Computed values

According to r²SCAN on HSE06 geometries, Zr on Ga's site next to interstitial O in β-Ga2O3 in C2/m (charge 0, spin 1/2, on the Ga site with 6 O at a mean 2.00 Å, about C1 symmetry, nucleus: Ga with 6 O at 1.86 to 2.18 Å, 3.35 Å from the atom with the most spin) (remark: this charge is never the stable one; the isotropic part lacks core polarization; in a test radical the isotropic part was over 25% off the all-electron value) has an isotropic ⁶⁹Ga hyperfine coupling a of -33.4 MHz and an axial ⁶⁹Ga hyperfine coupling b (A∥ = a + 2b) of 0.87 MHz. At the DD-PBE0 on HSE06 geometries level, Mn on Ga's site next to interstitial N in wurtzite GaN in P63mc (charge -1, spin 2, about Cs symmetry, nucleus: Ga with 4 N at 1.85 to 1.94 Å, 3.36 Å from the atom with the most spin, mean of 2 alike) (remark: the isotropic part lacks core polarization) shows an isotropic ⁶⁹Ga hyperfine coupling a of 15.2 MHz and an axial ⁶⁹Ga hyperfine coupling b (A∥ = a + 2b) of 1.00 MHz.